First-principles data

Compound  Symmetry  Method  Bulk resistivity at room temperature [μΩ cm]  measured
D011 Al₃Ni  -  r²SCAN  14.0  resistivity = 28.8 μΩ cm (298 K, printed as conductivity)
NbRh₃  Pm-3m  r²SCAN  8.6  -